DD-r2SCAN run on alpha-Al2O3 (R-3c), Mg on Al's site next to Mg on Al's site, in its lowest form at each charge (remark: not checked against measurements) finished: Ω_rel at q = 0 = 10.1 Å^3
DFT-r2SCAN run on IrSi (Pnma), I migration by the interstitial mechanism, at rest I takes a site of Si and pushes that atom out, at the highest saddle for diffusion within the (100) plane, I next to 2 Ir and 5 Si, host Ir/Si displaced off the lattice sites (remark: rough, from a coarse k-mesh) finished: relaxation volume = 32.7 Å^3
DFT-r2SCAN run on CoSi (P2_13), bound Br–vacancy pair, with the vacancy on the Si site,, Br adjacent to 7 Co and 6 Si (remark: rough, from a coarse k-mesh) finished: relaxation volume = 8.5 Å^3
DFT-PBEsol run on A-La2O3, cobalt at an interstitial site (Co_i), in the lowest-energy configuration along its migration path (remark: not checked against measurements) finished: relaxation volume of the defect with charge +1, electron chemical potential at the VBM = 6.1 Å^3, relaxation volume of the defect with charge +1, electron chemical potential at the CBM = 6.5 Å^3
HSEsol run on rhombohedral LaAlO3, zinc-for-aluminum substitution (Zn_Al), lowest-energy configuration for each charge state (remark: rough, as the host's stress is far from linear; not checked against measurements) finished: relaxation volume of the defect with charge +1, electron chemical potential at the VBM = 6.8 Å^3, relaxation volume of the defect with charge +1, electron chemical potential at the CBM = 5.0 Å^3
DFT-r2SCAN run on TiAlN2 (I41/amd), He migration by the interstitial mechanism, at the highest saddle for diffusion in three dimensions, He next to 1 Al and 1 N, host Al displaced off the lattice sites (remark: rough, from a coarse k-mesh) finished: relaxation volume = 8.1 Å^3
DFT-r2SCAN run on HfZrO4 (Pc), oxygen vacancy paired with a tantalum-for-hafnium substitution (V_O–Ta_Hf), ordered phase of the alloy, minimum-energy defect configuration at each q (remark: not checked against measurements) finished: relaxation volume of the defect with charge +1, electron chemical potential at the VBM = -5.2 Å^3, relaxation volume of the defect with charge +1, electron chemical potential at the CBM = -3.1 Å^3, rate of change of the formation energy with equibiaxial tensile strain in (001), charge +1, Fermi level at the top of the valence band = 52 meV/%, strain coefficient of the formation energy for uniaxial stress along [100], tension positive, charge state q = +1, EF = VBM = -6 meV/%
DFT-r2SCAN run on monoclinic ZrO2 (P21/c), Cl on O's site next to interstitial F, in its lowest form at each charge (remark: not checked against measurements) finished: relaxation volume of the defect with charge -1, electron chemical potential at the VBM = 11.4 Å^3, relaxation volume of the defect with charge -1, electron chemical potential at the CBM = 11.3 Å^3
HSEsol run on hafnon (HfSiO4), phosphorus-for-silicon substitution paired with a lanthanum-for-hafnium substitution (P_Si–La_Hf), lowest-energy configuration for each charge state (remark: not checked against measurements) finished: relaxation volume of the defect with charge -2, electron chemical potential at the VBM = 21.9 Å^3, relaxation volume of the defect with charge -2, electron chemical potential at the CBM = 14.7 Å^3, rate of change of the formation energy with equibiaxial tensile strain in (001), charge -2, Fermi level at the top of the valence band = -372 meV/%, strain derivative of the defect formation energy for uniaxial stress along [100] (tensile strain positive), charge state -2, EF at the VBM, minimum over defect orientations = -178 meV/%, maximum strain derivative of the defect formation energy over orientations, uniaxial tension along [100], charge state -2, Fermi level at the VBM = -174 meV/%
DFT-r2SCAN run on bcc Nb, palladium–vacancy pair (V_Nb–Pd_Nb), in the lowest-energy configuration along its migration path (remark: the same calculation in PBEsol missed its lab check) finished: relaxation volume = -11.5 Å^3
DFT-HSE06 run on HfO2 (Pca2_1), magnesium-for-hafnium substitution paired with a fluorine-for-oxygen substitution (Mg_Hf–F_O), lowest-energy configuration for each charge state (remark: not checked against measurements) finished: relaxation volume of the defect with charge -3, electron chemical potential at the VBM = 6.8 Å^3, relaxation volume of the defect with charge -3, electron chemical potential at the CBM = 2.6 Å^3, rate of change of the formation energy with equibiaxial tensile strain in (001), charge -3, Fermi level at the top of the valence band = -11 meV/%, strain coefficient of the formation energy for uniaxial stress along [100], tension positive, charge state q = -3, EF = VBM = 39 meV/%
DFT-r2SCAN run on α-quartz GeO2 (P3121), P on Ge's site next to Y on Ge's site, in its lowest form at each charge (remark: not checked against measurements) finished: Ω_rel at q = 0 = 14.9 Å^3, rate of change of formation energy with (001) in-plane biaxial tensile strain at charge 0 = -61 meV/%, strain derivative of the defect formation energy for uniaxial stress along [100] (tensile strain positive), charge state 0, minimum over defect orientations = -56 meV/%, strain sensitivity of the defect formation energy under [100] uniaxial tensile stress, signed maximum over orientations (q = 0) = 44 meV/%
DD-r2SCAN run on wurtzite GaN (P6_3mc), zinc-for-gallium substitution paired with a fluorine-for-nitrogen substitution (Zn_Ga–F_N), lowest-energy configuration for each charge state (remark: not checked against measurements) finished: relaxation volume of the defect with charge +1, electron chemical potential at the VBM = 6.1 Å^3, relaxation volume of the defect with charge +1, electron chemical potential at the CBM = 12.2 Å^3, rate of change of the formation energy with equibiaxial tensile strain in (001), charge +1, Fermi level at the top of the valence band = -155 meV/%, strain coefficient of the formation energy for uniaxial stress along [100], tension positive, charge state q = +1, EF = VBM = -52 meV/%
DFT-HSE06 run on zinc-blende InP, magnesium-for-indium substitution paired with a beryllium-for-indium substitution (Mg_In–Be_In), lowest-energy configuration for each charge state finished: Ω_rel at q = 0 = -10.5 Å^3, biaxial strain coefficient of the defect formation energy ((001) plane, tensile positive), lowest value over all orientations, charge state 0 = 10 meV/%, maximum dE_f/dε over defect orientations for biaxial tensile strain in the (001) plane, charge state 0 = 106 meV/%, strain derivative of the defect formation energy for uniaxial stress along [110] (tensile strain positive), charge state 0, minimum over defect orientations = -1 meV/%, strain sensitivity of the defect formation energy under [110] uniaxial tensile stress, signed maximum over orientations (q = 0) = 70 meV/%
DFT-r2SCAN run on BN (F-43m), interstitial Hf, in the lowest form on its migration path (remark: not checked against measurements) finished: relaxation volume of the defect with charge +4, electron chemical potential at the VBM = 25.0 Å^3, relaxation volume of the defect with charge +4, electron chemical potential at the CBM = 27.1 Å^3
DFT-HSE06 run on wurtzite AlN (P63mc), C on N's site next to S on N's site, in its lowest form at each charge (remark: the pair may not be bound; not checked against measurements) finished: relaxation volume of the defect with charge +2, electron chemical potential at the VBM = 13.7 Å^3, relaxation volume of the defect with charge +2, electron chemical potential at the CBM = 27.7 Å^3, rate of change of the formation energy with equibiaxial tensile strain in (001), charge +2, Fermi level at the top of the valence band = -201 meV/%, strain derivative of the defect formation energy for uniaxial stress along [100] (tensile strain positive), charge state +2, EF at the VBM, minimum over defect orientations = -93 meV/%, maximum strain derivative of the defect formation energy over orientations, uniaxial tension along [100], charge state +2, Fermi level at the VBM = -61 meV/%
DFT-HSE06 run on cubic Y2O3 (Ia-3), native oxygen interstitial paired with an aluminum-for-yttrium substitution (O_i–Al_Y), lowest-energy configuration for each charge state (remark: not checked against measurements) finished: relaxation volume of the defect with charge +2, electron chemical potential at the VBM = -3.2 Å^3, relaxation volume of the defect with charge +2, electron chemical potential at the CBM = 6.1 Å^3, minimum dE_f/dε over defect orientations for biaxial tensile strain in the (001) plane, q = +2, EF at the VBM = -47 meV/%, largest (most positive) strain derivative of the formation energy among defect orientations, (001) biaxial tension, charge state +2, Fermi level at the valence band maximum = 171 meV/%, strain derivative of the defect formation energy for uniaxial stress along [110] (tensile strain positive), charge state +2, EF at the VBM, minimum over defect orientations = -40 meV/%, maximum strain derivative of the defect formation energy over orientations, uniaxial tension along [110], charge state +2, Fermi level at the VBM = 97 meV/%
DD-r2SCAN run on α-quartz SiO2 (P3221), Ga on Si's site next to interstitial Na, in its lowest form at each charge (remark: not checked against measurements) finished: relaxation volume of the defect with charge +1, electron chemical potential at the VBM = 20.8 Å^3, relaxation volume of the defect with charge +1, electron chemical potential at the CBM = 41.5 Å^3
DFT-r2SCAN run on 3C-GaP, palladium at an interstitial site (Pd_i), in the lowest-energy configuration along its migration path (remark: not checked against measurements) finished: Ω_rel at q = 0 = 10.0 Å^3
DFT-PBEsol run on rock-salt TaC (Fm-3m), Rh on Ta's site (remark: not checked against measurements) finished: relaxation volume = -1.0 Å^3, slope of the defect formation energy versus biaxial strain in the (001) plane (tensile positive) = 34 meV/%, strain coefficient of the formation energy for uniaxial stress along [100], tension positive = 15 meV/%
DFT-r2SCAN run on 4H-SiC, nitrogen at an interstitial site paired with an arsenic-for-silicon substitution (N_i–As_Si), lowest-energy configuration for each charge state (remark: the pair may not be bound; not checked against measurements) finished: relaxation volume of the defect with charge +2, electron chemical potential at the VBM = 13.2 Å^3, relaxation volume of the defect with charge +2, electron chemical potential at the CBM = 13.9 Å^3, rate of change of the formation energy with equibiaxial tensile strain in (001), charge +2, Fermi level at the top of the valence band = -428 meV/%, strain derivative of the defect formation energy for uniaxial stress along [100] (tensile strain positive), charge state +2, EF at the VBM, minimum over defect orientations = -218 meV/%, maximum strain derivative of the defect formation energy over orientations, uniaxial tension along [100], charge state +2, Fermi level at the VBM = -77 meV/%
DFT-PBEsol run on MgO (Fm-3m), interstitial S, in the lowest form on its migration path (remark: a rival form or path lies close; not checked against measurements) finished: relaxation volume of the defect with charge +2, electron chemical potential at the VBM = 29.9 Å^3, relaxation volume of the defect with charge +2, electron chemical potential at the CBM = 49.5 Å^3
DFT-r2SCAN run on Ti2N (P4_2/mnm), bound S–vacancy pair, with the vacancy on the Ti site,, S adjacent to 5 Ti and 4 N (remark: rough, from a coarse k-mesh) finished: relaxation volume = 6.0 Å^3
DFT-r2SCAN run on HfB2 (P6/mmm), diffusion of interstitial hydrogen, H in 2-fold B coordination at the rate-determining saddle point for three-dimensional diffusion (remark: rough, from a coarse k-mesh) finished: relaxation volume = 3.6 Å^3
DFT-r2SCAN run on c-Si, sodium at an interstitial site paired with gold at a substitutional site (Na_i–Au_Si), lowest-energy configuration for each charge state (remark: the spin is unsure) finished: relaxation volume of the defect with charge +1, electron chemical potential at the VBM = 17.1 Å^3, relaxation volume of the defect with charge +1, electron chemical potential at the CBM = 14.3 Å^3, minimum dE_f/dε over defect orientations for biaxial tensile strain in the (001) plane, q = +1, EF at the VBM = -244 meV/%, largest (most positive) strain derivative of the formation energy among defect orientations, (001) biaxial tension, charge state +1, Fermi level at the valence band maximum = -74 meV/%, strain derivative of the defect formation energy for uniaxial stress along [110] (tensile strain positive), charge state +1, EF at the VBM, minimum over defect orientations = -148 meV/%, maximum strain derivative of the defect formation energy over orientations, uniaxial tension along [110], charge state +1, Fermi level at the VBM = -35 meV/%
DFT-PBEsol run on Si2N2O (Cmc21), interstitial P, in the lowest form on its migration path (remark: not checked against measurements) finished: relaxation volume of the defect with charge +1, electron chemical potential at the VBM = 3.8 Å^3, relaxation volume of the defect with charge +1, electron chemical potential at the CBM = 14.2 Å^3
DFT-r2SCAN run on Al (Fm-3m), diffusion of interstitial argon, kick-out geometry at rest (Ar replaces Al, which is ejected), at the highest saddle point of 3D diffusion, 7 nearest-neighbour Al, Al host atoms relaxed off their sites (remark: rough, from a coarse k-mesh) finished: relaxation volume = 45.3 Å^3
DFT-HSE06 run on diamond-cubic Ge (Fd-3m), Ag on Ge's site, in its lowest form at each charge (remark: the spin is unsure) finished: Ω_rel at q = 0 = 6.7 Å^3, rate of change of formation energy with (001) in-plane biaxial tensile strain at charge 0 = -39 meV/%, strain coefficient of the formation energy for uniaxial stress along [110], tension positive, charge state q = 0 = -19 meV/%
DFT-HSE06 run on zincite (ZnO), sulfur-for-oxygen substitution paired with a sodium-for-zinc substitution (S_O–Na_Zn), lowest-energy configuration for each charge state (remark: not checked against measurements) finished: relaxation volume of the defect with charge +3, electron chemical potential at the VBM = 28.3 Å^3, relaxation volume of the defect with charge +3, electron chemical potential at the CBM = 36.1 Å^3, rate of change of the formation energy with equibiaxial tensile strain in (001), charge +3, Fermi level at the top of the valence band = -222 meV/%, strain derivative of the defect formation energy for uniaxial stress along [100] (tensile strain positive), charge state +3, EF at the VBM, minimum over defect orientations = -74 meV/%, maximum strain derivative of the defect formation energy over orientations, uniaxial tension along [100], charge state +3, Fermi level at the VBM = -39 meV/%
DD-r2SCAN run on C (Fd-3m), hafnium at a substitutional site (Hf_C), lowest-energy configuration for each charge state finished: relaxation volume of the defect with charge -1, electron chemical potential at the VBM = 16.5 Å^3, relaxation volume of the defect with charge -1, electron chemical potential at the CBM = 15.6 Å^3, minimum dE_f/dε over defect orientations for biaxial tensile strain in the (001) plane, q = -1, EF at the VBM = -883 meV/%, largest (most positive) strain derivative of the formation energy among defect orientations, (001) biaxial tension, charge state -1, Fermi level at the valence band maximum = -816 meV/%, strain derivative of the defect formation energy for uniaxial stress along [110] (tensile strain positive), charge state -1, EF at the VBM, minimum over defect orientations = -437 meV/%, maximum strain derivative of the defect formation energy over orientations, uniaxial tension along [110], charge state -1, Fermi level at the VBM = -404 meV/%
DFT-r2SCAN run on zinc-blende GaAs (F-43m), nitrogen-for-arsenic substitution paired with a magnesium-for-gallium substitution (N_As–Mg_Ga), lowest-energy configuration for each charge state finished: relaxation volume of the defect with charge -1, electron chemical potential at the VBM = -23.7 Å^3, relaxation volume of the defect with charge -1, electron chemical potential at the CBM = -41.4 Å^3, rate of change of the formation energy with equibiaxial tensile strain in (001), charge -1, Fermi level at the top of the valence band = 123 meV/%, strain derivative of the defect formation energy for uniaxial stress along [110] (tensile strain positive), charge state -1, EF at the VBM, minimum over defect orientations = 51 meV/%, maximum strain derivative of the defect formation energy over orientations, uniaxial tension along [110], charge state -1, Fermi level at the VBM = 70 meV/%
DFT-r2SCAN run on cubic Sc2O3 (Ia-3), zirconium at an interstitial site (Zr_i), in the lowest-energy configuration along its migration path (remark: not checked against measurements) finished: relaxation volume of the defect with charge +4, electron chemical potential at the VBM = 16.8 Å^3, relaxation volume of the defect with charge +4, electron chemical potential at the CBM = 22.1 Å^3